Simulation summary

Ba3Mn2O5 (Immm), on the lattice of Ba3Cu2O5 by CHGNet 0.3.0 (machine-learned potential) -> wavenumber of the lowest-lying optical phonon at the Brillouin zone centre (negative if imaginary) -58.46 cm^-1